Calculated properties

According to r2SCAN, In3Ga2Al2Sb7 (R3m) has a ΔH_f of -0.22 eV atom⁻¹.
According to revTPSS, Pt₄AgCu₅ intermetallic (Pmmm) (remark: doubtful: it includes the strain energy of another functional's geometry) has a ΔH_f of -0.09 eV atom⁻¹.
According to optB88-vdW, Cu₂CaSiTe₄ (I4̄2m) (remark: doubtful: it includes the strain energy of another functional's geometry) has a ΔH_f of -0.39 eV atom⁻¹.
At the PET-OMat-S (machine-learned potential) level, half-Heusler PtErSb shows a ΔH_f of -1.21 eV atom⁻¹.
At the SG4 level, the strontium zirconium fluoride SrZrF₆ (Fm3̄m) shows a ΔH_f of -3.78 eV atom⁻¹.
At the HSE06 level, Cu₂Ca₂SbAs (Imma) shows a ΔH_f of -0.81 eV atom⁻¹.
At the MACE-MPA-0 (machine-learned potential) level, the calcium hafnium zirconium oxide Ca₂HfZrO₆ (C2/m) shows a ΔH_f of -3.42 eV atom⁻¹.
According to PBEsol, the titanium palladium sulfide TiPdS₂ (R3̄m) has a ΔH_f of -0.97 eV atom⁻¹.
At the PET-MAD-S 1.6 (machine-learned potential) level, the ruthenium zinc phosphide Ru₂ZnP (P4/mmm) shows a ΔH_f of -0.37 eV atom⁻¹.
At the MS-PBEl level, HfAuNiCu intermetallic (Pmmm) shows a ΔH_f of -0.22 eV atom⁻¹.
At the HSE06 level, Fe₂PdAl₃ intermetallic (P3̄m1) (remark: doubtful: a missing or small moment may come from starting with too little spin, or none) shows a ΔH_f of -0.26 eV atom⁻¹.
According to optB86b-vdW, the rubidium actinium selenide RbAcSe₂ (P6₃/mmc) has a ΔH_f of -1.84 eV atom⁻¹.